Computed values

Within r²SCAN+rVV10, vanadium(111) [Im3̄m] grown on rubidium hexachlorostannate (111) [Fm3̄m] is found to have a shortest interatomic distance across the interface of 2.47 Å and an interface dipole of 0.0839 eV.
Within r²SCAN+rVV10, terbium oxytelluride (101) [I4/mmm] grown on molybdenum diselenide (0001) [P6₃/mmc], fit 2 is found to have a work of separation W_sep of 0.524 J/m^2, a shortest interatomic distance across the interface of 3.06 Å and an interface dipole of -1.03 eV.